Simulation summary

InGaZnO4 (indium gallium zinc oxide) (P2/m), V_O-H_i associate, Ga and Zn ordered in rows, charge +1, on the O site with 2 Ga at 1.88 to 2.15 Å and 2 Zn at 1.97 Å, atom: O with 2 Ga at 1.87 to 1.96 Å and 2 Zn at 2.05 to 2.20 Å, 2.6 Å from the defect
functional: HSE06 ΔSCF on r2SCAN geometries
remark: such values missed their lab check
ΔE_B(O 1s) relative to the same site in the perfect lattice: 0.77 eV
O 1s core-level binding energy shift relative to the average over O sites in the perfect crystal: 1.04 eV

α-quartz silicon dioxide, B_i center, charge -1, atom: O with 1 B at 1.31 Å and 1 Si at 1.78 Å, part of the defect
functional: r2SCAN ΔSCF
remark: such values missed their lab check
O 1s binding energy shift with respect to the pristine bulk: -2.40 eV
initial-state term of ΔE_B(O 1s) (defective minus perfect crystal): -1.76 eV
screening contribution to the O 1s binding-energy shift with respect to the pristine crystal: -0.64 eV